single carbon adatom on a bare InP(110) surface by r2SCAN+rVV10 (remark: not checked against measurements; a lower site may have been missed; one such structure, met by chance) -> adsorption energy from the isolated gas-phase atom, surface-incorporated or rearranged configuration -4.637 eV